Computed values

compound & symmetry & system & method & result \\
\hline
Ga$_{3}$SiCPN$_{2}$ & Pm & - & MS-B86bl & formation energy per atom -0.1 eV atom⁻¹ \\
MgZnS$_{2}$ & P$\bar{4}$m2 & In dopant on a Mg site, 1 in 8 & LDA & theoretical maximum gap around the Fermi energy 1.908 eV; theoretical E$_{gap}$ (HOMO-LUMO) 0.000 eV \\
K$_{2}$AuCoO$_{4}$ & Amm2 & (010) surface, 11.1 Å film & r²SCAN & ionisation energy 3.4 eV \\
VOF$_{2}$ (vanadium oxydifluoride) & Imm2 & nanosheet, 1 layer & MACE-MPA-0+D3(BJ) (machine-learned potential) & cleavage energy 0.3 J m-2 \\